First-principles data

Q: What does HSE06 hybrid DFT give for LiHf2Cl6 (P-31m) (at 2 GPa)?
A: The density of states within about 0.2 eV of the Fermi level is 0.545 states/eV per atom.